Calculated properties

We ran r²SCAN on HfSb2 (space group P4/nmm) and found that its ρλ along the worst axis is 51.5 ×10⁻¹⁶ Ω m².
We ran r2SCAN+U shifted to the HSE06 gap on Cu2MnPaO6 (space group P1) and found that its long-wavelength refractive index is 2.32, its ε_∞ is 5.40, its optical constant n at 589 nm is 2.47, its double refraction at long wavelengths is 0.251, its Δn at 589 nm is 0.294 and its Abbe no. is 9.2.
We ran r²SCAN on Cu2MgSnSe4 (space group Pmn21) and found that its bulk modulus B_0 is 59 GPa.
We ran r2SCAN+rVV10 on Y6MgTe8 (space group Fm-3m) and found that its calculated E_g^SOC is 0.00 eV.
We ran r2SCAN+U on Cs2TlCeF6 (space group Fm-3m) and found that its heat of formation is -3.29 eV atom⁻¹.
When C12H18N4 (space group P21/c) is calculated with r2SCAN+rVV10, the rate of change of the band gap with pressure is 28.9 meV/GPa, the calculated band-gap deformation potential dE_g/d ln V is -0.32 eV, the calculated change in the smallest direct energy gap per unit volumetric strain is 0.16 eV and the bulk modulus of elasticity is 11.2 GPa.
We ran r2SCAN+U on Cu3MgMn4O12 (space group Im-3) and found that its highest-frequency O NQR line is 1.49 MHz.
We ran r2SCAN+rVV10 shifted to the HSE06 gap on Rb4SeS (space group P4/mmm) and found that its direct absorption onset at α = 1 μm⁻¹ is 3.21 eV, its calculated onset–gap separation (E_onset − E_gap) is 0.38 eV, its direct absorption onset at α = 10 μm⁻¹ is 3.76 eV, its α_direct at λ = 589 nm is 0.00 per μm and its ideal solar cell efficiency for a 0.5 μm thick absorber with direct absorption only is 2.6 %.